## FeGa3 (iron trigallide) (space group No. 136)
B3LYP results
theoretical E_gap: 1.55 eV

## CaInCrF6 (space group P312)
HSE06 results
E_f: -3.08 eV atom⁻¹

## RbKH2 (space group No. 160)
vdW-DF results
average volume per atom: 26.1 Å3/atom

## Ti2PtSi2 (space group No. 127)
WC results
density of states within about 0.2 eV of the Fermi energy: 0.626 states/eV per atom

## HfSH2 (space group No. 166)
PET-OMAD-S+D3(BJ) (machine-learned potential) results
average volume per atom: 10.9 Å3/atom

## CoNiZnSi (space group No. 216)
r²SCAN results
density of states within about 0.2 eV of the Fermi energy: 0.239 states/eV per atom
average Fermi velocity: 8.165 10⁵ m/s
spin polarization near the Fermi level: 24.70 %
highest spin moment of any atom: 1.147 μ_B

## KIrSe2 (space group No. 164)
r²SCAN results
average volume per atom: 23.2 Å3/atom

## BaZrP2O8 (space group No. 164)
GGA-PBEsol results
lowest zone-center optical phonon frequency (negative if imaginary): -46.71 cm⁻¹

## CdAu2Al (space group No. 123)
r²SCAN+SOC results
average volume per atom: 17.3 Å3/atom

## In3Ga (space group Pm-3m)
PET-OMAD-S (machine-learned potential) results
average volume per atom: 23.8 Å3/atom

## HgGeF6 (space group No. 148)
HSE06 results
conduction-band effective mass: 0.56 mₑ

## Hf3ZrZn2N2 (space group No. 8)
GGA-PBEsol results
theoretical E_gap: 0.00 eV

## CaMgSF2 (space group P4mm)
AM05 results
average volume per atom: 16.2 Å3/atom

## In3Zn2Sn (space group No. 123)
PET-MAD-S 1.6 (machine-learned potential) results
average volume per atom: 22.2 Å3/atom

## TiZrSnC (space group No. 187)
HSE06 results
average volume per atom: 16.2 Å3/atom

## Zn6Te5S (space group No. 8), -1% (001) biaxial strain
PET-MAD-S 1.6+D3(BJ) (machine-learned potential) results
remark: without LO-TO splitting
highest phonon wavenumber at q = 0 (without LO–TO splitting): 294 cm⁻¹